Crystal & Space group & System & Method & Remark & Result & expt. \\
\hline
Pt2NbTa & C2/m & - & HSE06 hybrid DFT & - & mean atomic volume 16.1 Å³ per atom & - \\
CrB-type NbB & Cmcm & +3% biaxial strain in the (010) plane & PET-OMat-S (machine-learned potential) & - & E_strain 34.22 meV per atom; ⟨σ∥⟩ (tension positive) 15.22 GPa & - \\
Nb3Zr3N4 & R32 & on the lattice of Zr3Mo3N4 & optB88-vdW & - & density of electronic states g(E) within roughly 0.2 eV on either side of the Fermi level 0.527 states/eV per atom & - \\
BiGeTe2 & R-3m & - & r2SCAN meta-GGA & without LO-TO splitting & highest Γ-point phonon frequency 142 1/cm & - \\
PbSnK2F6 & Pm & - & r2SCAN meta-GGA & doubtful & conduction-band effective mass 0.85 m_e & - \\
SnCa3Se4 & Pm-3m & - & BEEF-vdW & - & harmonic average of the effective mass of holes over crystal directions 0.054 m_e; arithmetic mean of the Voigt and Reuss shear moduli 28.23 GPa; E_VRH 69.82 GPa; maximum zone-centre vibrational frequency of the computational cell 166.7 1/cm; ν_VRH 0.236; polycrystalline P-wave velocity 4.437 km s⁻¹ & - \\
IrAl & P4/mmm & - & r2SCAN meta-GGA & - & 589 nm reflectivity 45.68 %; refractive index n (λ = 589 nm) 2.840; 589 nm extinction coefficient 2.484 & - \\
lanthanum scandium oxide (LaScO3) & P-6m2 & - & r2SCAN meta-GGA & - & D_calc 4.131 g/cc; average nearest-neighbour interatomic distance 2.221 angstrom; unit-cell edge length a 5.979 angstrom; unit-cell parameter c 3.011 angstrom; mean Sc-site bond distance (CN = 6) 2.174 angstrom & LaScO3 (perovskite, Pnma): density 5.786 g/cm³ (from unit-cell volume) \\
YPd2Al3 & P6/mmm & +3% biaxial strain in the (10-10) plane & HSE06 hybrid DFT & - & density of electronic states g(E) within roughly 0.2 eV on either side of the Fermi level 0.358 states/eV per atom; E_strain 22.52 meV per atom; ⟨σ∥⟩ (tension positive) 6.426 GPa & - \\
La4Se3SAt4 & Cm & - & r2SCAN+D3(BJ) & - & mean atomic volume 38.3 Å³ per atom & - \\
pentacopper silicide (Cu5Si) & R32 & - & DFT (PBEsol) & without LO-TO splitting & highest Γ-point phonon frequency 288 1/cm & - \\
PtRu7 & Fmm2 & - & TM & - & density of electronic states g(E) within roughly 0.2 eV on either side of the Fermi level 0.876 states/eV per atom & - \\
B5N3Sb2 & Imm2 & - & PET-OMAD-S (machine-learned potential) & without LO-TO splitting & highest Γ-point phonon frequency 1135 1/cm & - \\
GaMg3La4 & R-3m & at 2 GPa & PET-OMAD-S (machine-learned potential) & - & lowest optical phonon frequency at Γ (imaginary shown as negative) 43.52 1/cm & - \\
RhZr2P & Amm2 & - & r2SCAN meta-GGA & - & density of electronic states g(E) within roughly 0.2 eV on either side of the Fermi level 0.702 states/eV per atom; avg. Fermi velocity vF 3.586 10⁵ m/s; polarization-averaged intraband plasma energy 3.885 eV; ρ0λ averaged over transport directions 13.10 10⁻¹⁶ Ω m² & - \\
Ba2MgMoO6 & Fm-3m & - & MS0 & - & enthalpy of formation -2.83 eV atom⁻¹ & - \\